Calculated properties

## 4H-SiC (P63mc), C on Si's site next to C on Si's site, 4H polytype, charge +1, spin 1/2, on the quasi-cubic site of Si and the quasi-cubic site of Si, about C1 symmetry, nucleus: C with 4 C at 1.56 to 1.67 Å, part of the defect, 1.56 Å from the atom with the most spin
r²SCAN on HSE06 geometries results
net spin on the atom (in its Voronoi cell): -0.012 electrons